Task: estimate the PBEsol (partly with r2SCAN force constants) + T-matrix and Boltzmann transport result for Cl in an interstitial position in carbon [#227] (charge state -1, free-carrier scattering neglected, defect concentration 1 × 10²⁰ cm⁻³) (remark: the same calculation in r2SCAN missed its lab check on dopants that give free carriers; from a small supercell, whose images affect the defect strongly).
Answer: mean phonon-defect scattering rate at 4 THz (force-constant perturbation only) 0.17 ns⁻¹, mean phonon-defect scattering rate at 6 THz (force-constant perturbation only) 0.92 ns⁻¹, mean phonon-defect scattering rate at 8 THz (force-constant perturbation only) 3.4 ns⁻¹, mean phonon-defect scattering rate at 12 THz (force-constant perturbation only) 55 ns⁻¹, mean phonon-defect scattering rate at 16 THz (force-constant perturbation only) 110 ns⁻¹ and mean phonon-defect scattering rate at 24 THz (force-constant perturbation only) 160 ns⁻¹

Q: What does PBEsol (partly with r2SCAN force constants) + T-matrix and Boltzmann transport give for a substitutional Co impurity at the Ga site in IGZO [#160] (ordered host lattice, charge-neutral defect with 2 unpaired electron spins, N_defect = 1 x 10^20 cm^-3) (remark: the same calculation in r2SCAN missed its lab check; leaves out scattering by the defect's spin or reorientation; the real, disordered material conducts heat much less well)?
A: The mean phonon-defect scattering rate at 0.5 THz (force-constant perturbation only) is 0.0022 ns⁻¹, the mean phonon-defect scattering rate at 1 THz (force-constant perturbation only) is 0.029 ns⁻¹, the mean phonon-defect scattering rate at 1.5 THz (force-constant perturbation only) is 0.14 ns⁻¹, the mean phonon-defect scattering rate at 2 THz (force-constant perturbation only) is 0.43 ns⁻¹, the mean phonon-defect scattering rate at 3 THz (force-constant perturbation only) is 8.1 ns⁻¹ and the mean phonon-defect scattering rate at 4 THz (force-constant perturbation only) is 8.0 ns⁻¹.

Q: What does HSE06 (partly with r2SCAN force constants) + T-matrix and Boltzmann transport give for a substitutional Pt impurity at the Al site in aluminium nitride (neutral charge state, spin moment 3 μB, defect density 1×10²⁰ cm⁻³) (remark: the same calculation in r2SCAN missed its lab check; leaves out scattering by the defect's spin or reorientation)?
A: The mean phonon-defect scattering rate at 2 THz (force-constant perturbation only) is 0.32 ns⁻¹, the mean phonon-defect scattering rate at 3 THz (force-constant perturbation only) is 2.1 ns⁻¹, the mean phonon-defect scattering rate at 4 THz (force-constant perturbation only) is 12 ns⁻¹, the mean phonon-defect scattering rate at 6 THz (force-constant perturbation only) is 190 ns⁻¹, the mean phonon-defect scattering rate at 8 THz (force-constant perturbation only) is 88 ns⁻¹ and the mean phonon-defect scattering rate at 12 THz (force-constant perturbation only) is 76 ns⁻¹.

Task: estimate the r2SCAN + T-matrix and Boltzmann transport result for a substitutional Bi impurity at the Ga site in gallium mononitride (neutral charge state, defect density 1×10²⁰ cm⁻³) (remark: this method missed its lab check).
Answer: mean phonon-defect scattering rate at 1 THz (force-constant perturbation only) 0.33 ns⁻¹, mean phonon-defect scattering rate at 1.5 THz (force-constant perturbation only) 2.0 ns⁻¹, mean phonon-defect scattering rate at 2 THz (force-constant perturbation only) 9.5 ns⁻¹, mean phonon-defect scattering rate at 3 THz (force-constant perturbation only) 160 ns⁻¹, mean phonon-defect scattering rate at 4 THz (force-constant perturbation only) 87 ns⁻¹ and mean phonon-defect scattering rate at 6 THz (force-constant perturbation only) 35 ns⁻¹

Task: estimate the HSE06 (partly with r2SCAN force constants) + T-matrix and Boltzmann transport result for a substitutional As impurity at the Sb site in aluminium antimonide (neutral charge state, defect density 1×10²⁰ cm⁻³) (remark: the same calculation in r2SCAN missed its lab check).
Answer: mean phonon-defect scattering rate at 0.5 THz (force-constant perturbation only) 0.0021 ns⁻¹, mean phonon-defect scattering rate at 1 THz (force-constant perturbation only) 0.050 ns⁻¹, mean phonon-defect scattering rate at 1.5 THz (force-constant perturbation only) 0.63 ns⁻¹, mean phonon-defect scattering rate at 2 THz (force-constant perturbation only) 5.3 ns⁻¹ and mean phonon-defect scattering rate at 3 THz (force-constant perturbation only) 13 ns⁻¹

Task: estimate the PBEsol (partly with r2SCAN force constants) + T-matrix and Boltzmann transport result for Sc on C's site in 3C-SiC [F-43m] (charge +3, Sc relaxed off the site, like an interstitial beside a vacancy, no free-carrier scattering, 1e20 defects/cm³) (remark: the same calculation in r2SCAN missed its lab check on dopants that give free carriers; the defect's scattering is probably a little low; from a small supercell, whose images affect the defect strongly).
Answer: mean phonon-defect scattering rate at 2 THz (force-constant perturbation only) 2.7 ns⁻¹, mean phonon-defect scattering rate at 3 THz (force-constant perturbation only) 100 ns⁻¹, mean phonon-defect scattering rate at 4 THz (force-constant perturbation only) 16 ns⁻¹, mean phonon-defect scattering rate at 6 THz (force-constant perturbation only) 150 ns⁻¹, mean phonon-defect scattering rate at 8 THz (force-constant perturbation only) 200 ns⁻¹ and mean phonon-defect scattering rate at 12 THz (force-constant perturbation only) 160 ns⁻¹

Q: What does HSE06 (partly with r2SCAN force constants) + T-matrix and Boltzmann transport give for a substitutional Sn atom in germanium (neutral charge state, defect density 1×10²⁰ cm⁻³) (remark: the same calculation in r2SCAN missed its lab check)?
A: The mean phonon-defect scattering rate at 0.5 THz (force-constant perturbation only) is 0.0017 ns⁻¹, the mean phonon-defect scattering rate at 1 THz (force-constant perturbation only) is 0.029 ns⁻¹, the mean phonon-defect scattering rate at 1.5 THz (force-constant perturbation only) is 0.26 ns⁻¹, the mean phonon-defect scattering rate at 2 THz (force-constant perturbation only) is 5.6 ns⁻¹, the mean phonon-defect scattering rate at 3 THz (force-constant perturbation only) is 9.2 ns⁻¹ and the mean phonon-defect scattering rate at 4 THz (force-constant perturbation only) is 3.0 ns⁻¹.

Q: What does r2SCAN + T-matrix and Boltzmann transport give for a substitutional Al impurity at the Ga site in gallium(III) antimonide (neutral charge state, defect density 1×10²⁰ cm⁻³) (remark: this method missed its lab check)?
A: The mean phonon-defect scattering rate at 0.5 THz (force-constant perturbation only) is 0.00053 ns⁻¹, the mean phonon-defect scattering rate at 1 THz (force-constant perturbation only) is 0.017 ns⁻¹, the mean phonon-defect scattering rate at 1.5 THz (force-constant perturbation only) is 0.46 ns⁻¹, the mean phonon-defect scattering rate at 2 THz (force-constant perturbation only) is 1.4 ns⁻¹ and the mean phonon-defect scattering rate at 3 THz (force-constant perturbation only) is 0.082 ns⁻¹.

Task: estimate the HSE06 (partly with r2SCAN force constants) + T-matrix and Boltzmann transport result for Li on Zn's site in wurtzite ZnO [P63mc] (charge -1, no free-carrier scattering, 1e20 defects/cm³) (remark: the same calculation in r2SCAN missed its lab check on dopants that give free carriers; the defect's scattering is probably a little low).
Answer: mean phonon-defect scattering rate at 1.5 THz (force-constant perturbation only) 0.45 ns⁻¹, mean phonon-defect scattering rate at 2 THz (force-constant perturbation only) 1.5 ns⁻¹, mean phonon-defect scattering rate at 3 THz (force-constant perturbation only) 17 ns⁻¹ and mean phonon-defect scattering rate at 4 THz (force-constant perturbation only) 25 ns⁻¹

Task: estimate the PBEsol (partly with r2SCAN force constants) + T-matrix and Boltzmann transport result for Ta on Ga's site in zinc-blende GaAs [F-43m] (neutral, 2 unpaired electrons, 1e20 defects/cm³) (remark: the same calculation in r2SCAN missed its lab check; leaves out scattering by the defect's spin or reorientation; from a small supercell, whose images affect the defect strongly).
Answer: mean phonon-defect scattering rate at 0.5 THz (force-constant perturbation only) 0.042 ns⁻¹, mean phonon-defect scattering rate at 1 THz (force-constant perturbation only) 0.94 ns⁻¹, mean phonon-defect scattering rate at 1.5 THz (force-constant perturbation only) 11 ns⁻¹, mean phonon-defect scattering rate at 2 THz (force-constant perturbation only) 48 ns⁻¹, mean phonon-defect scattering rate at 3 THz (force-constant perturbation only) 33 ns⁻¹ and mean phonon-defect scattering rate at 4 THz (force-constant perturbation only) 4.4 ns⁻¹

Q: What does HSE06 (partly with r2SCAN force constants) + T-matrix and Boltzmann transport give for a substitutional N impurity at the O site in magnesium monoxide (charge state -1, free-carrier scattering neglected, defect concentration 1 × 10²⁰ cm⁻³) (remark: the same calculation in r2SCAN missed its lab check on dopants that give free carriers; the defect's scattering is probably a little low)?
A: The mean phonon-defect scattering rate at 2 THz (force-constant perturbation only) is 0.0073 ns⁻¹, the mean phonon-defect scattering rate at 3 THz (force-constant perturbation only) is 0.12 ns⁻¹, the mean phonon-defect scattering rate at 4 THz (force-constant perturbation only) is 0.72 ns⁻¹, the mean phonon-defect scattering rate at 6 THz (force-constant perturbation only) is 7.0 ns⁻¹, the mean phonon-defect scattering rate at 8 THz (force-constant perturbation only) is 35 ns⁻¹ and the mean phonon-defect scattering rate at 12 THz (force-constant perturbation only) is 67 ns⁻¹.

Task: estimate the HSE06 (partly with r2SCAN force constants) + T-matrix and Boltzmann transport result for a substitutional Zn impurity at the In site in c-diindium trioxide (C2 site of the In sublattice, net charge -1, 1x10^20 defects per cm^3, ignoring scattering by free electrons and holes) (remark: the same calculation in r2SCAN missed its lab check on dopants that give free carriers; the defect's scattering is probably a little low).
Answer: mean phonon-defect scattering rate at 0.5 THz (force-constant perturbation only) 0.013 ns⁻¹, mean phonon-defect scattering rate at 1 THz (force-constant perturbation only) 0.21 ns⁻¹, mean phonon-defect scattering rate at 1.5 THz (force-constant perturbation only) 1.2 ns⁻¹, mean phonon-defect scattering rate at 2 THz (force-constant perturbation only) 4.7 ns⁻¹, mean phonon-defect scattering rate at 3 THz (force-constant perturbation only) 44 ns⁻¹ and mean phonon-defect scattering rate at 4 THz (force-constant perturbation only) 56 ns⁻¹

Q: What does r2SCAN + T-matrix and Boltzmann transport give for a substitutional B impurity at the N site in beta-trisilicon tetranitride [#176] (threefold-axis N (2c) replaced by B at 1x10^20 cm^-3, charge-neutral, relaxed away from the ideal substitutional position) (remark: this method missed its lab check; this method makes the pure crystal's conductivity far too high)?
A: The mean phonon-defect scattering rate at 2 THz (force-constant perturbation only) is 0.36 ns⁻¹, the mean phonon-defect scattering rate at 3 THz (force-constant perturbation only) is 5.0 ns⁻¹, the mean phonon-defect scattering rate at 4 THz (force-constant perturbation only) is 5.2 ns⁻¹, the mean phonon-defect scattering rate at 6 THz (force-constant perturbation only) is 110 ns⁻¹, the mean phonon-defect scattering rate at 8 THz (force-constant perturbation only) is 100 ns⁻¹ and the mean phonon-defect scattering rate at 12 THz (force-constant perturbation only) is 91 ns⁻¹.

Q: What does r2SCAN + T-matrix and Boltzmann transport give for Cu in an interstitial position in boron nitride [#216] (charge state +1, free-carrier scattering neglected, defect concentration 1 × 10²⁰ cm⁻³) (remark: this method missed its lab check on dopants that give free carriers; the defect's scattering is probably a little low)?
A: The mean phonon-defect scattering rate at 3 THz (force-constant perturbation only) is 6.6 ns⁻¹, the mean phonon-defect scattering rate at 4 THz (force-constant perturbation only) is 35 ns⁻¹, the mean phonon-defect scattering rate at 6 THz (force-constant perturbation only) is 680 ns⁻¹, the mean phonon-defect scattering rate at 8 THz (force-constant perturbation only) is 250 ns⁻¹, the mean phonon-defect scattering rate at 12 THz (force-constant perturbation only) is 160 ns⁻¹ and the mean phonon-defect scattering rate at 16 THz (force-constant perturbation only) is 170 ns⁻¹.

Task: estimate the r2SCAN + T-matrix and Boltzmann transport result for As on Sn's site in rutile SnO2 [P42/mnm] (charge +1, no free-carrier scattering, 1e20 defects/cm³) (remark: this method missed its lab check on dopants that give free carriers; the defect's scattering is probably a little low).
Answer: mean phonon-defect scattering rate at 1.5 THz (force-constant perturbation only) 0.22 ns⁻¹, mean phonon-defect scattering rate at 2 THz (force-constant perturbation only) 0.79 ns⁻¹, mean phonon-defect scattering rate at 3 THz (force-constant perturbation only) 12 ns⁻¹, mean phonon-defect scattering rate at 4 THz (force-constant perturbation only) 31 ns⁻¹, mean phonon-defect scattering rate at 6 THz (force-constant perturbation only) 51 ns⁻¹ and mean phonon-defect scattering rate at 8 THz (force-constant perturbation only) 95 ns⁻¹

Q: What does HSE06 (partly with r2SCAN force constants) + T-matrix and Boltzmann transport give for a substitutional As impurity at the O site in alpha-aluminum(III) oxide [#167] (charge state -1, free-carrier scattering neglected, defect concentration 1 × 10²⁰ cm⁻³) (remark: the same calculation in r2SCAN missed its lab check on dopants that give free carriers; the defect's scattering is probably a little low)?
A: The mean phonon-defect scattering rate at 2 THz (force-constant perturbation only) is 3.0 ns⁻¹, the mean phonon-defect scattering rate at 3 THz (force-constant perturbation only) is 21 ns⁻¹, the mean phonon-defect scattering rate at 4 THz (force-constant perturbation only) is 160 ns⁻¹, the mean phonon-defect scattering rate at 6 THz (force-constant perturbation only) is 270 ns⁻¹, the mean phonon-defect scattering rate at 8 THz (force-constant perturbation only) is 230 ns⁻¹ and the mean phonon-defect scattering rate at 12 THz (force-constant perturbation only) is 250 ns⁻¹.